Computed values

Compound & Case & Functional & Remark & Result \\
\hline
Ru(0001) (clean surface) & S atom (bonded to H and C, and to 2 Ru of the surface) of intact adsorbed EtSH, coverage 0.99 per nm² & r2SCAN ΔSCF on r2SCAN+rVV10 geometries & its lab check passed, but had no case like this; at best metastable, as a reacted form is lower & Fermi-referenced S 2p3/2 XPS binding energy calibrated to a single measured peak 164.06 eV \\
(111) facet of In₂O₃ in the bixbyite structure, hydroxylated to 3.4 bridging OH per nm² & S atom (in C2H5S; bonded to C, and to 2 In of the surface) of the adsorbed product of the step OH* + EtSH → SEt* + H2O, coverage 0.56 per nm² & HSE06 ΔSCF on r2SCAN+rVV10 geometries & its lab check passed, but had no case like this; the product may have lower forms & EB(S 2p3/2) (adsorbate-free surface E_vac = 0, calibrated to one experimental line) 166.14 eV \\
Mo(110) (clean surface) & S atom (in C6H13S; bonded to C, and to 4 Mo of the surface) of reacted HexSH (split into C6H13S (on Mo) and H (on Mo)), coverage 0.89 per nm² & r2SCAN ΔSCF on r2SCAN+rVV10 geometries & its lab check passed, but had no case like this; other products may be lower & Fermi-referenced S 2p3/2 XPS binding energy calibrated to a single measured peak 162.91 eV \\
Rh(111) (clean surface) & S atom (bonded to 2 H, and to 2 Rh of the surface) of intact adsorbed H2S, coverage 1.01 per nm² & PBEsol ΔSCF on r2SCAN+rVV10 geometries & at best metastable, as a reacted form is lower & Fermi-referenced S 2p3/2 XPS binding energy calibrated to a single measured peak 164.13 eV \\
adsorbate-free CoSi₂(111) cut to expose an intact Si-Co-Si sandwich layer & S atom (bonded to H and C, and to Co of the surface) of intact adsorbed MeSH, coverage 0.91 per nm² & PBEsol ΔSCF on r2SCAN+rVV10 geometries & its lab check passed, but had no case like this & Fermi-referenced S 2p3/2 XPS binding energy calibrated to a single measured peak 163.69 eV \\
bare C54-TiSi2(001) & S atom (in F3S; bonded to 3 F, and to Si of the surface) of reacted SF6 (split into F3S (on Si) and 3 × F (on Ti)), coverage 0.64 per nm² & RPBE ΔSCF on r2SCAN+rVV10 geometries & its lab check passed, but had no case like this; the thin slab distorts; the surface is metastable, as it has a lower form; other products may be lower & Fermi-referenced S 2p3/2 XPS binding energy calibrated to a single measured peak 166.37 eV \\
W(110) (clean surface) & S atom (bonded to H and C, and to 2 W of the surface) of intact adsorbed EtSH, coverage 0.88 per nm² & PBEsol ΔSCF on r2SCAN+rVV10 geometries & its lab check passed, but had no case like this; at best metastable, as a reacted form is lower & Fermi-referenced S 2p3/2 XPS binding energy calibrated to a single measured peak 164.09 eV \\
bare NiSi(010), in the setting Pnma, whose b is the shortest axis & S atom (in CH3S; bonded to C, and to 2 Si of the surface) of reacted MeSH (split into CH3S (on Si) and H (on Si)), coverage 0.89 per nm² & PBEsol ΔSCF on r2SCAN+rVV10 geometries & its lab check passed, but had no case like this; the thin slab distorts; the surface is metastable, as it has a lower form; other products may be lower & Fermi-referenced S 2p3/2 XPS binding energy calibrated to a single measured peak 162.90 eV \\